- Ni<sub>6</sub>CoTa (#123): DFT-r2SCAN Co spin moment magnitude (with SOC) 2.15 μB
- AlSbSeCl<sub>4</sub> (#82), antimony-121 Mössbauer spectra: r2SCAN+rVV10 isomeric shift of Sb referred to InSb -7.36 mm/s, Sb quadrupole coupling constant 7.21 mm/s, antimony electric field gradient (V<sub>zz</sub>) -16.4 ×10²¹ V/m², electric field gradient asymmetry η at the antimony nucleus 0.29
- NaV<sub>3</sub>P<sub>3</sub>O<sub>12</sub> (#46): r2SCAN+U E<sub>hull</sub> 0.0 meV per atom, ρ 3.40 g/cm3
- RhMnLi<sub>4</sub>O<sub>6</sub> (#5): r2SCAN+U NN Mn–O separation 1.90 Å, NN Rh–O separation 1.95 Å, NN Li–O separation 2.04 Å